formula  system  functional  remark  segregation energy from the ninth atomic layer to the third atomic layer (negative if favourable) [eV]  segregation energy from the ninth atomic layer to the fifth atomic layer (negative if favourable) [eV]  segregation energy from the ninth atomic layer to the seventh atomic layer (negative if favourable) [eV]
clean GaAs(001)-c(4×4)β surface  neutral B atom on Ga's site, periodic surface cell, 1.28 nm²  ωB97M-V//r2SCAN+rVV10  r2SCAN+rVV10 missed its lab check  -0.89  -0.08  -0.09